According to rev-vdW-DF2 on r²SCAN+rVV10 geometries, the reaction Si-H + CH3OH → Si-OCH3 + H2 of one molecule with one Si-H bond in a-Si:H with 10 at.% H (H12Si108 model) (for a typical Si–H bond of 1.5 Å, d(Si–H) = 1.50 Å and d(Si–Si) = 2.38, 2.39, 2.41 Å at the attacked Si, departing H coordinated to 1 Si) (remark: the same calculation in r2SCAN+rVV10 missed its lab check on reaction energies; a learned potential made the glass; some cells of the glass have a lower form) has a reaction energy (from the free gas and the empty glass, with the by-product removed to the gas, negative if favourable) of 0.11 eV.

According to r²SCAN+rVV10//rev-vdW-DF2, Me-amd loss from adsorbed Al(Me-amd)I2 on Al-terminated NiAl(100), giving adsorbed AlI2 and adsorbed Me-amd (Me-amd: N,N'-dimethylacetamidinate) (remark: this method puts whole depositions too far uphill; a bond is so stretched that an adsorbate may be little more than its pieces; an adsorbate has partly split) has a reaction energy (each species adsorbed separately) of 0.29 eV.

At the rev-vdW-DF2 level, the reaction N2H4* → 2 NH2* on Ru(10-15) precovered with 1.8 PhEt per nm² (1.69 nm² cell, PhEt: ethylbenzene) (remark: not checked against measurements) shows a reaction energy (each species adsorbed separately) of -2.60 eV.

At the PBE0-D3(BJ) on r²SCAN+rVV10 geometries level, the reaction Si-O + CH3OH → Si-OCH3 + H-O of one molecule with one Si-O bond in borophosphosilicate glass (BPSG) with 3 B and 2 P atoms per 14 Si atoms (Si28B6P4O75 cell) (single typical site: bond length 1.6 Å, Si under attack with 4 O neighbors, departing O with 2 Si neighbors and a bond angle of 138°) (remark: the same calculation in r2SCAN+rVV10 missed its lab check on reaction energies; the glass is a bond-switching model) shows a reaction energy (from the free gas and the empty glass, negative if favourable) of 0.54 eV.